| Formula | Space group | Case | Theory | Remark | Result |
|---|---|---|---|---|---|
| Sr₃GaN₃ | P6₃/m | temperature: 300 | DFT (r2SCAN) | - | κL along the highest-κ direction at 300 K (r2SCAN, BTE) 6.81 W/(m·K); average lattice thermal conductivity κL at 300 K without isotope scattering (Boltzmann transport equation, r2SCAN) 5.25 W/(m·K); four-phonon contribution to the total scattering rate of heat-carrying phonons at 300 K (BTE, r2SCAN) 4.9 %; mean free path above which phonons carry half of the heat at 300 K (Boltzmann transport, r²SCAN) 48.2 nm; aa component of the lattice thermal conductivity tensor at 300 K (BTE with r2SCAN force constants) 4.44 W/(m·K); BTE-calculated b-direction phonon thermal conductivity κph at 300 K in r2SCAN 4.44 W/(m·K) |
| Ca₂Bi | I4/mmm | - | r2SCAN+rVV10 | - | magnetization M 0.00 μ_B/atom |
| (0001) ZnSn(BO₃)₂ surface | R-3 | - | DFT (r2SCAN) | - | IP 6.46 eV |
| SrPd | Cmcm | - | linear response in r2SCAN | - | electron-phonon coupling constant λ 0.11 |
| FeOF | P42/m | - | r2SCAN+U | - | average volume per atom 10.9 A^3/atom |
| Sr₆Nb₇O₂₁ | R-3 | - | r2SCAN+rVV10 | - | smallest eigenvalue of the plasma frequency tensor 3.80 eV; intermediate principal plasma energy normalized to the largest 1; α_sol (flat surface) 41 %; visible light transmission (VLT) at 10 nm film thickness 98 %; localized surface plasmon resonance quality factor −ε1/ε2 at 633 nm 2.07; spectral reflectance at 633 nm 64 % |
| Mg(OH)F | Pnma | - | G₀W₀@r2SCAN | a lower bound | electron lifetime τ(Ec + 15 eV) from G_0W_0 32.91 fs |
| Cs₂AgNbTe₄ | Fddd | - | r2SCAN+rVV10 | - | heat of formation -0.82 eV per atom |
| MnFe₂Ge₃ | Cmmm | - | DFT (r2SCAN) | - | shear modulus of elasticity 73 GPa; Young modulus 178 GPa |
| ScTi₃N₄ | I4/mmm | - | DFT (r2SCAN) | - | heat of formation -1.98 eV per atom |
| Zn₃TeSe₂ | Cc | - | Boltzmann equation in r2SCAN | - | relative coherence contribution to the lattice thermal conductivity at 300 K (BTE, r2SCAN) 2.00 %; anisotropy factor κ_lat(max)/κ_lat(min) at T = 300 K from the BTE with the r2SCAN meta-GGA 1.14; lattice thermal conductivity along the least conductive direction at 300 K (BTE, r2SCAN) 10.04 W/(m·K); mean fractional phonon linewidth ⟨Γ/ω⟩ at T = 300 K from r²SCAN 1.0 %; κl,avg (300 K, phonon BTE, r2SCAN) 10.82 W/(m·K) |
| CaCdSeS | P3m1 | - | Boltzmann equation in r2SCAN | - | relative coherence contribution to the lattice thermal conductivity at 300 K (BTE, r2SCAN) 2.57 %; anisotropy factor κ_lat(max)/κ_lat(min) at T = 300 K from the BTE with the r2SCAN meta-GGA 1.64; lattice thermal conductivity along the least conductive direction at 300 K (BTE, r2SCAN) 2.62 W/(m·K); mean relative spectral width of the phonon modes at 300 K from Boltzmann transport theory at the r²SCAN level 3.24 %; average lattice thermal conductivity at 300 K (r2SCAN) 3.74 W/(m·K) |
| GdRu₃B₂ | P6/mmm | - | DFT (r2SCAN) | - | density 10.13 g/cm^3; formation energy ΔEcp relative to the most competing phases 7 meV per atom; cohesive energy (E_coh) 6.35 eV per atom; density of states at the Fermi energy 0.63 per eV per atom |
| (11-21) Sr₅Si₇ surface | P-62m | - | r2SCAN+rVV10 | - | specific surface energy 0.74 J/m^2 |
| LiTaSiO₅ | P2₁/c | - | G0W0 with spin-orbit coupling | - | calculated band gap 6.41 eV |
| V5GaC2 | P63/mmc | (10-12) surface | r2SCAN+rVV10 | - | work function Φ 4.31 eV |
| tristrontium uranate (Sr₃UO₆) | P2₁/c | - | DFT (r2SCAN) | - | magnetization M 0.00 μ_B/atom |
| Na₂BaGeO₄ | I-42m | - | DFT (r2SCAN) | - | calculated band gap 4.24 eV |
| La₄P₃S | Cmmm | - | DFT (r2SCAN) | - | density 5.17 g/cm^3; formation energy ΔEcp relative to the most competing phases 2 meV per atom; cohesive energy (E_coh) 5.63 eV per atom; density of states at the Fermi energy 0.25 per eV per atom |
| HfSiS | P4/nmm | - | DFT (r2SCAN) | - | intermediate principal plasma energy normalized to the largest 1; α_sol (flat surface) 54 %; visible light transmission (VLT) at 200 nm film thickness 0.00 %; localized surface plasmon resonance quality factor −ε1/ε2 at 555 nm 0.00; spectral reflectance at 555 nm 43 %; reflectance contrast between polarisations at 555 nm 3 points |
| (10-1) Y₄CuTe₈ surface | Pc | - | r2SCAN+rVV10 | - | specific surface energy 0.60 J/m^2 |
| cubic Laves phase CaNi₂ | - | - | DFT (r2SCAN) | - | shear modulus of elasticity 45 GPa; Young modulus 117 GPa |
| K2Sn2O3 | I213 | temperature: 900, bands: hse06, carriers: electrons, doping: 19 | strained cells' stresses (r2SCAN+rVV10) | - | longitudinal elastic constant supplied to AMSET 57 GPa |
| NdBi₂ | Cmcm | spin polarization neglected | r2SCAN+rVV10 | - | density 10.18 g/cm^3; density of states at the Fermi energy 0.411 per eV per atom |
| Fe₆CoAl | R-3m | gap: HSE06 | r2SCAN, with independent particles | - | thickness giving an optical density (OD) of 3 at a wavelength of 193 nm 74 nm; film n at 193 nm 1.42; extinction coefficient κ of the film at a wavelength of 193 nm 1.48 |
| CsPaO₃ | Pm-3m | gap: own, wavelength: 589, thickness: 500 | r2SCAN with independent particles and r2SCAN's gap, at 589 nm | - | n at 589 nm (for ħω < direct Eg) 2.25; birefringence Δn at 589 nm for a photon energy below the direct gap 0.000 |
| calcium ferrate(IV) (CaFeO₃) | Pnma | - | r2SCAN, for the best-conducting or the mean polarisation | above a zero of ε1 at 1.05 eV that is too damped to count | Epl of the lowest plasmon mode (best-conducting or average polarization) 10.66 eV |
| (0001) HfGeO₃ surface | R-3 | - | r2SCAN+rVV10 | - | specific surface energy 0.13 J/m^2 |
| (20-21) HoRh₆Ge₄ surface | P-6m2 | - | DFT (r2SCAN) | - | specific surface energy 1.69 J/m^2 |
| TaPt | Pmma | - | DFT-PBEsol | - | bulk elastic modulus 270 GPa |
| BaCaTi₂O₆ | Amm2 | - | HSE06 with spin-orbit coupling where it matters, at 300 K | - | density of states effective mass of holes calculated with the HSE06 hybrid functional 3.10 m_0 |
| anti-ThCr2Si2-type Er2BiO2 | I4/mmm | (103) surface | DFT (r2SCAN) | - | work function Φ 3.63 eV |